Simulation summary

Within DFT-r2SCAN, SrTeO4 (Pbcn) is found to have a theoretical lowest direct bandgap of 3.22 eV.
Within DFT-r2SCAN, NiPt4 (I4/m) is found to have a maximum local moment m$_{max}$ of 1.05 μB, a saturation magnetization of 0.40 T, an abs((N_↑ − N_↓)/(N_↑ + N_↓)) at E$_F$ of 43 % and a min(E$_{non}$-FM) − E$_{FM}$ of 31.5 meV per magnetic atom.
Within r²SCAN+rVV10, a (10$\bar{1}$1)-oriented ordered CdTe$_{0.2}$Se$_{0.8}$ surface (P3m1) (remark: perhaps lowered by a distortion) is found to have a surface formation energy of 0.5 J m-2.
Within DFT-r2SCAN, aluminum hafnium nitride (AlHf$_4$N$_3$) (Pm$\bar{3}$m) is found to have a density of 11.95 g cm⁻³, a formation energy ΔE$_{cp}$ relative to the most competing phases of 662 meV per atom, an E$_{coh}$ per atom of 6.33 eV atom⁻¹ and a total density of states (TDOS) at E$_F$ of 0.31 per eV per atom.